Calculated properties

Cu₄RuY₅, (110)-oriented film, ca. 7 Å thick / LDA / DOS within ~0.2 eV of EF 0.822 states/eV per atom
CoWZrSi₂ (100) surface [I4̄m2], thickness t = 5.6 Å / BEEF-vdW / DOS within ~0.2 eV of EF 0.793 states/eV per atom / degree of spin polarisation around EF -0.11 % / max. atomic spin moment ms 0.361 Bohr magnetons
MnSnAgTe₃ (010) surface [P2₁/m], thickness t = 8.1 Å / HISS / DOS within ~0.2 eV of EF 0.194 states/eV per atom / degree of spin polarisation around EF 98.81 % / max. atomic spin moment ms 4.392 Bohr magnetons
TaRu3Al2 [P4/mmm], (110) surface, 8.7 Å film / r²SCAN (remark: doubtful) / DOS within ~0.2 eV of EF 0.674 states/eV per atom
Co2Ni [I4/mmm], (100) surface, 3.7 Å film / r²SCAN / DOS within ~0.2 eV of EF 1.037 states/eV per atom / degree of spin polarisation around EF -72.03 % / max. atomic spin moment ms 2.070 Bohr magnetons
Ag₂RhF₈ (100) surface [C2/m], thickness t = 9.6 Å / LDA / DOS within ~0.2 eV of EF 0.759 states/eV per atom / degree of spin polarisation around EF -56.50 % / max. atomic spin moment ms 0.874 Bohr magnetons
PdSr₂ (100) surface [I4/mcm], thickness t = 14.9 Å / PBEsol (remark: doubtful) / DOS within ~0.2 eV of EF 0.490 states/eV per atom
Ga₂AsSb (001) surface [P2₁], thickness t = 10.9 Å / HSE06 / DOS within ~0.2 eV of EF 0.291 states/eV per atom
Rh₂NdGe₂ [I4/mmm] / HSE06 / DOS within ~0.2 eV of EF 0.974 states/eV per atom / degree of spin polarisation around EF 70.04 % / max. atomic spin moment ms 3.491 Bohr magnetons; vs measured: ordered moment 3.02 μB (for Nd)
GaAg₈ (100) surface [I4/mmm], thickness t = 8.5 Å / rev-vdW-DF2 / DOS within ~0.2 eV of EF 0.346 states/eV per atom
GaMn₂Ge (100) surface [I4mm], thickness t = 5.4 Å / PBEsol (remark: doubtful) / DOS within ~0.2 eV of EF 0.600 states/eV per atom / degree of spin polarisation around EF 62.40 % / max. atomic spin moment ms 2.802 Bohr magnetons
CaMgLa2 [P4/mmm], (110) surface, 8.5 Å film / PBEsol / DOS within ~0.2 eV of EF 1.171 states/eV per atom
WCrCN (112̄0) surface [P3m1], thickness t = 5.6 Å / optB86b-vdW / DOS within ~0.2 eV of EF 0.559 states/eV per atom
AgAu (0001) surface [P3̄m1], thickness t = 9.5 Å / r²SCAN / DOS within ~0.2 eV of EF 0.266 states/eV per atom
Zn₃Ni₂IrLa₃ (101̄0) surface [P6̄2m], thickness t = 18.5 Å / r²SCAN / DOS within ~0.2 eV of EF 0.659 states/eV per atom
InPd₂ (100) surface [Pnma], thickness t = 8.4 Å / PBEsol / DOS within ~0.2 eV of EF 0.452 states/eV per atom
Ag4ZnIn2 [C2/m] / r2SCAN+D3(BJ)-ATM / DOS within ~0.2 eV of EF 0.285 states/eV per atom
ZnLa₂Mg (110) surface [Fm3̄m], thickness t = 8.0 Å / r2SCAN+D3(BJ)-ATM / DOS within ~0.2 eV of EF 0.832 states/eV per atom
Ta10W [C2/m], (001) surface, 6.2 Å film / r²SCAN / DOS within ~0.2 eV of EF 1.082 states/eV per atom
Sn₂Al₃ZnCa₃ (101̄0) surface [P6̄2m], thickness t = 6.3 Å / PBEsol / DOS within ~0.2 eV of EF 0.653 states/eV per atom
Mg3Au4Zn [P4/mmm], (110) surface, 11.5 Å film / r²SCAN (remark: doubtful) / DOS within ~0.2 eV of EF 0.341 states/eV per atom
SnLa, (001)-oriented film, ca. 13 Å thick, outermost lanthanum exchanged for barium / vdW-DF3-opt1 / DOS within ~0.2 eV of EF 0.910 states/eV per atom
Ni₂PtCo₃ (112̄0) surface [P3m1], thickness t = 6.4 Å / HSEsol (remark: doubtful: the run may have ended in a false, metastable or unconverged electronic or spin state) / DOS within ~0.2 eV of EF 0.169 states/eV per atom / degree of spin polarisation around EF 34.26 %
Y₃As₂Bi (101̄0) surface [P3̄m1], thickness t = 14.3 Å / PBEsol / DOS within ~0.2 eV of EF 0.343 states/eV per atom
Ga₂IrZr (110) surface [Cmcm], thickness t = 7.7 Å / PBEsol / DOS within ~0.2 eV of EF 0.503 states/eV per atom
GaPdMg [P6̄2m] / r2SCAN+SOC / DOS within ~0.2 eV of EF 0.328 states/eV per atom
RhFeBaAs₂ [I4̄m2] / PBEsol+SOC / DOS within ~0.2 eV of EF 0.546 states/eV per atom
SbSe₂ [P3̄m1], two-dimensional crystal, 1L nanosheet / r2SCAN+rVV10 / DOS within ~0.2 eV of EF 0.648 states/eV per atom
Ga₄PdSc₅ (110) surface [P4/mmm], thickness t = 9.4 Å / HSE06 / DOS within ~0.2 eV of EF 0.561 states/eV per atom
Pt₂Rh (001) surface [I4₁/amd], thickness t = 11.6 Å / TM / DOS within ~0.2 eV of EF 1.958 states/eV per atom
PdBaSi (001) surface [P2₁3], thickness t = 10.0 Å / PBEsol / DOS within ~0.2 eV of EF 0.595 states/eV per atom
In₃ZnSr₄ (110) surface [P4/mmm], thickness t = 13.9 Å / r2SCAN+D4 / DOS within ~0.2 eV of EF 0.729 states/eV per atom